Crystal & Symmetry & System & Theory & Computed bandgap energy [eV] \\
\hline
Cd3SSe2 & Cm & -0.5% uniaxial strain along [001] & SCAN & 1.08 \\
HfSi$_2$N$_4$ & #9 & - & PBE0@PBE & 3.81 \\